| crystal | symmetry | system | method | remark | result |
|---|---|---|---|---|---|
| zincblende GaSb | - | Cl_{Sb} defect, charge +2, defect conc. 1E20 cm-3, w/o free-carrier scattering | r²SCAN + T-matrix and Boltzmann transport | this method missed its lab check on dopants that give free carriers; rough, as an atom is too loosely held to be harmonic | mode-averaged phonon scattering rate at 0.5 THz due solely to defect-induced mass disorder 0.027 ns⁻¹; mode-averaged phonon scattering rate at 1 THz due solely to defect-induced mass disorder 0.49 ns⁻¹; mode-averaged phonon scattering rate at 1.5 THz due solely to defect-induced mass disorder 4.8 ns⁻¹; mode-averaged phonon scattering rate at 2 THz due solely to defect-induced mass disorder 22 ns⁻¹; mode-averaged phonon scattering rate at 3 THz due solely to defect-induced mass disorder 11 ns⁻¹ |
| 4H-SiC | - | Mn on C's site, 4H polytype, quasi-cubic (k) C site, charge +1, 2 unpaired electrons, Mn relaxed off the site, like an interstitial beside a vacancy, no free-carrier scattering, 1e20 defects/cm³ | PBEsol (partly with r²SCAN force constants) + T-matrix and Boltzmann transport | the same calculation in r2SCAN missed its lab check on dopants that give free carriers; leaves out scattering by the defect's spin or reorientation; from a small supercell, whose images affect the defect strongly | mode-averaged phonon scattering rate at 2 THz due solely to defect-induced mass disorder 0.21 ns⁻¹; mode-averaged phonon scattering rate at 3 THz due solely to defect-induced mass disorder 1.3 ns⁻¹; mode-averaged phonon scattering rate at 4 THz due solely to defect-induced mass disorder 5.5 ns⁻¹; mode-averaged phonon scattering rate at 6 THz due solely to defect-induced mass disorder 76 ns⁻¹; mode-averaged phonon scattering rate at 8 THz due solely to defect-induced mass disorder 92 ns⁻¹; mode-averaged phonon scattering rate at 12 THz due solely to defect-induced mass disorder 46 ns⁻¹ |
| α-Ga2O3 | R-3c | Zn_{Ga} defect, 1 × 10^20 defects per cm^3, each with charge +1 and 2 unpaired electrons, no phonon scattering by free carriers | HSE06 (partly with r²SCAN force constants) + T-matrix and Boltzmann transport | the same calculation in r2SCAN missed its lab check on dopants that give free carriers; leaves out scattering by the defect's spin or reorientation; the change in the bonds probably reaches beyond the atoms calculated | mode-averaged phonon scattering rate at 1.5 THz due solely to defect-induced mass disorder 0.0010 ns⁻¹; mode-averaged phonon scattering rate at 2 THz due solely to defect-induced mass disorder 0.0036 ns⁻¹; mode-averaged phonon scattering rate at 3 THz due solely to defect-induced mass disorder 0.027 ns⁻¹; mode-averaged phonon scattering rate at 4 THz due solely to defect-induced mass disorder 0.19 ns⁻¹; mode-averaged phonon scattering rate at 6 THz due solely to defect-induced mass disorder 0.40 ns⁻¹; mode-averaged phonon scattering rate at 8 THz due solely to defect-induced mass disorder 0.53 ns⁻¹ |
| zincblende GaAs | - | Au_{Ga} defect, neutral charge state, spin moment 2 μB, defect density 1×10²⁰ cm⁻³ | HSE06 (partly with r²SCAN force constants) + T-matrix and Boltzmann transport | the same calculation in r2SCAN missed its lab check; leaves out scattering by the defect's spin or reorientation; rough, as its electronic state depends on the k-points | mode-averaged phonon scattering rate at 0.5 THz due solely to defect-induced mass disorder 0.038 ns⁻¹; mode-averaged phonon scattering rate at 1 THz due solely to defect-induced mass disorder 1.0 ns⁻¹; mode-averaged phonon scattering rate at 1.5 THz due solely to defect-induced mass disorder 20 ns⁻¹; mode-averaged phonon scattering rate at 2 THz due solely to defect-induced mass disorder 69 ns⁻¹; mode-averaged phonon scattering rate at 3 THz due solely to defect-induced mass disorder 25 ns⁻¹; mode-averaged phonon scattering rate at 4 THz due solely to defect-induced mass disorder 7.9 ns⁻¹ |
| Ga1 In1 O4 Zn1 | R3m | Mn_{Zn} defect, ordered structure, charge state +3, 2 unpaired electrons, free-carrier scattering neglected, defect concentration 1 × 10²⁰ cm⁻³ | PBEsol (partly with r²SCAN force constants) + T-matrix and Boltzmann transport | the same calculation in r2SCAN missed its lab check on dopants that give free carriers; leaves out scattering by the defect's spin or reorientation; the real, disordered material conducts heat much less well | mode-averaged phonon scattering rate at 0.5 THz due solely to defect-induced mass disorder 0.00015 ns⁻¹; mode-averaged phonon scattering rate at 1 THz due solely to defect-induced mass disorder 0.0026 ns⁻¹; mode-averaged phonon scattering rate at 1.5 THz due solely to defect-induced mass disorder 0.016 ns⁻¹; mode-averaged phonon scattering rate at 2 THz due solely to defect-induced mass disorder 0.066 ns⁻¹; mode-averaged phonon scattering rate at 3 THz due solely to defect-induced mass disorder 0.96 ns⁻¹; mode-averaged phonon scattering rate at 4 THz due solely to defect-induced mass disorder 3.5 ns⁻¹ |
| w-AlN | - | Ru_{Al} defect, 1 × 10^20 defects per cm^3, each with charge -2 and 3 unpaired electrons, no phonon scattering by free carriers | PBEsol (partly with r²SCAN force constants) + T-matrix and Boltzmann transport | the same calculation in r2SCAN missed its lab check on dopants that give free carriers; leaves out scattering by the defect's spin or reorientation | mode-averaged phonon scattering rate at 2 THz due solely to defect-induced mass disorder 1.4 ns⁻¹; mode-averaged phonon scattering rate at 3 THz due solely to defect-induced mass disorder 12 ns⁻¹; mode-averaged phonon scattering rate at 4 THz due solely to defect-induced mass disorder 91 ns⁻¹; mode-averaged phonon scattering rate at 6 THz due solely to defect-induced mass disorder 130 ns⁻¹; mode-averaged phonon scattering rate at 8 THz due solely to defect-induced mass disorder 64 ns⁻¹; mode-averaged phonon scattering rate at 12 THz due solely to defect-induced mass disorder 61 ns⁻¹ |
| zinc-blende AlP | F-43m | Cr on Al's site, charge +1, 2 unpaired electrons, no free-carrier scattering, 1e20 defects/cm³ | HSE06 (partly with r²SCAN force constants) + T-matrix and Boltzmann transport | the same calculation in r2SCAN missed its lab check on dopants that give free carriers; leaves out scattering by the defect's spin or reorientation | mode-averaged phonon scattering rate at 1 THz due solely to defect-induced mass disorder 0.031 ns⁻¹; mode-averaged phonon scattering rate at 1.5 THz due solely to defect-induced mass disorder 0.19 ns⁻¹; mode-averaged phonon scattering rate at 2 THz due solely to defect-induced mass disorder 0.79 ns⁻¹; mode-averaged phonon scattering rate at 3 THz due solely to defect-induced mass disorder 12 ns⁻¹; mode-averaged phonon scattering rate at 4 THz due solely to defect-induced mass disorder 37 ns⁻¹; mode-averaged phonon scattering rate at 6 THz due solely to defect-induced mass disorder 22 ns⁻¹ |
| zincblende BP | F-43m | La_{B} defect, 1×10²⁰ defects per cm³ in the +1 charge state, 1 unpaired spin each, La displaced from the lattice site, without phonon-carrier scattering | PBEsol (partly with r²SCAN force constants) + T-matrix and Boltzmann transport | the same calculation in r2SCAN missed its lab check on dopants that give free carriers; leaves out scattering by the defect's spin or reorientation; rough, as its electronic state depends on the k-points; sensitive to a small gap between the defect's levels | mode-averaged phonon scattering rate at 1.5 THz due solely to defect-induced mass disorder 0.84 ns⁻¹; mode-averaged phonon scattering rate at 2 THz due solely to defect-induced mass disorder 3.5 ns⁻¹; mode-averaged phonon scattering rate at 3 THz due solely to defect-induced mass disorder 49 ns⁻¹; mode-averaged phonon scattering rate at 4 THz due solely to defect-induced mass disorder 620 ns⁻¹; mode-averaged phonon scattering rate at 6 THz due solely to defect-induced mass disorder 82 ns⁻¹; mode-averaged phonon scattering rate at 8 THz due solely to defect-induced mass disorder 68 ns⁻¹ |
| zincite (ZnO) | - | Ce_{Zn} defect, charge +2, defect conc. 1E20 cm-3, w/o free-carrier scattering | r²SCAN + T-matrix and Boltzmann transport | this method missed its lab check on dopants that give free carriers | mode-averaged phonon scattering rate at 1.5 THz due solely to defect-induced mass disorder 2.1 ns⁻¹; mode-averaged phonon scattering rate at 2 THz due solely to defect-induced mass disorder 13 ns⁻¹; mode-averaged phonon scattering rate at 3 THz due solely to defect-induced mass disorder 27 ns⁻¹; mode-averaged phonon scattering rate at 4 THz due solely to defect-induced mass disorder 20 ns⁻¹ |
| wurtzite GaN | P63mc | Mn on Ga's site, charge +2, 2 unpaired electrons, no free-carrier scattering, 1e20 defects/cm³ | r²SCAN + T-matrix and Boltzmann transport | this method missed its lab check on dopants that give free carriers; leaves out scattering by the defect's spin or reorientation; the change in the bonds probably reaches beyond the atoms calculated | mode-averaged phonon scattering rate at 1 THz due solely to defect-induced mass disorder 0.0020 ns⁻¹; mode-averaged phonon scattering rate at 1.5 THz due solely to defect-induced mass disorder 0.010 ns⁻¹; mode-averaged phonon scattering rate at 2 THz due solely to defect-induced mass disorder 0.034 ns⁻¹; mode-averaged phonon scattering rate at 3 THz due solely to defect-induced mass disorder 0.20 ns⁻¹; mode-averaged phonon scattering rate at 4 THz due solely to defect-induced mass disorder 0.96 ns⁻¹; mode-averaged phonon scattering rate at 6 THz due solely to defect-induced mass disorder 7.0 ns⁻¹ |